Calculated properties

formula, symmetry, case, experiment, method, remark, result
ZrSn2S2Se4, #156, "Bi dopant on a Sn site (BiSn) (next to 3 S and 3 Se), 1 in every 8 substituted", -, HSE06+D3(BJ), doubtful, calculated largest gap near E_F 0.463 eV; net magnetic moment of the simulation cell (spin only) 0.500 μ_B; largest atomic spin magnetic moment 0.053 μ_B
rhombohedral dibismuth tritelluride, #166, -, band gap = 0.13 eV (trigonal), r2SCAN+D3(BJ), -, calculated largest gap near E_F 0.706 eV; calculated energy separation between the highest filled and lowest empty states 0.706 eV
Cd5HgSe3Te3, #156, -, -, HSE06, -, calculated largest gap near E_F 0.643 eV; calculated energy separation between the highest filled and lowest empty states 0.643 eV
SrCaZnAs2, #36, "Si dopant on an As site (SiAs) (6-fold site), 1 in every 12 substituted", -, HSE06, -, calculated largest gap near E_F 1.045 eV; calculated energy separation between the highest filled and lowest empty states 0.000 eV
LiLa2MoO6, P21/c, "neutral Li vacancy, 40-atom cell", -, HSE06, -, calculated largest gap near E_F 2.139 eV; calculated energy separation between the highest filled and lowest empty states 1.362 eV; net magnetic moment of the simulation cell (spin only) 3 μ_B; largest atomic spin magnetic moment 0.555 μ_B
SiC2N4, #224, -, -, N12, -, calculated largest gap near E_F 4.495 eV; calculated energy separation between the highest filled and lowest empty states 4.495 eV
Pb3SSeTe, #156, -, -, LDA, -, calculated largest gap near E_F 0.396 eV; calculated energy separation between the highest filled and lowest empty states 0.396 eV
Sc5InN6, P2/m, "Sn substituting for Sc (site 3 of 3), 1 in 10", -, r²SCAN, -, calculated largest gap near E_F 1.316 eV; calculated energy separation between the highest filled and lowest empty states 0.000 eV
KMnCO3F, #188, "neutral O vacancy defect (VO), 42-atom simulation cell", -, r2SCAN+rVV10, not the ground state, calculated largest gap near E_F 2.118 eV; calculated energy separation between the highest filled and lowest empty states 2.118 eV
Ag3NbSe2Te2, #35, "neutral Nb-on-Te antisite defect (NbTe), 32-atom simulation cell", -, HSE06, -, calculated largest gap near E_F 0.742 eV; calculated energy separation between the highest filled and lowest empty states 0.742 eV; net magnetic moment of the simulation cell (spin only) 3 μ_B; largest atomic spin magnetic moment 2.047 μ_B
NbBr2I2, Immm, "Te substituting for I (site 1 of 2), 1 in 16", -, HISS, -, calculated largest gap near E_F 1.634 eV; calculated energy separation between the highest filled and lowest empty states 1.634 eV; net magnetic moment of the simulation cell (spin only) 1 μ_B; largest atomic spin magnetic moment 0.454 μ_B
Ca2ZnO3, #36, -, -, DD-PBE0, -, calculated largest gap near E_F 5.181 eV; calculated energy separation between the highest filled and lowest empty states 5.181 eV